DFT results

With r2SCAN+rVV10, we obtain for hexagonal intermetallic ZnIn (P6₃/mmc) a ħω_p,a of 8.61 eV, an ω_p,b of 8.61 eV, an unscreened plasma frequency along c of 7.88 eV and a highest Drude plasma frequency along any direction of 8.61 eV.
Calculations on In4S5 (I4/m) with r2SCAN+rVV10 yield a ħω_p,a of 3.17 eV, an ω_p,b of 3.17 eV, an unscreened plasma frequency along c of 5.10 eV and a highest Drude plasma frequency along any direction of 5.10 eV.
With r2SCAN+rVV10, we obtain for trigonal Sn₄SbTe₇ (P-3m1) a ħω_p,a of 2.73 eV, an ω_p,b of 2.73 eV, an unscreened plasma frequency along c of 2.08 eV and a highest Drude plasma frequency along any direction of 2.73 eV.
With r2SCAN+rVV10, we obtain for Cu3In (Pmmn) a ħω_p,a of 8.72 eV, an ω_p,b of 7.71 eV, an unscreened plasma frequency along c of 8.16 eV and a highest Drude plasma frequency along any direction of 8.72 eV.